Calculations on Ga on As's site next to interstitial H in zinc-blende GaAs [F-43m] (charge 0, spin 1/2, about Cs symmetry, nucleus: As with 4 Ga at 2.44 to 2.46 Å, 4.11 Å from the atom with the most spin, mean of 2 alike) with HSE06 hybrid DFT (remark: the isotropic part lacks core polarization; in a test radical the isotropic part was over 25% off the all-electron value) yield a Fermi contact hyperfine constant of ⁷⁵As of 24.8 MHz and an axial component T of the As-75 hyperfine tensor (A∥ = a_iso + 2T) of 14.8 MHz.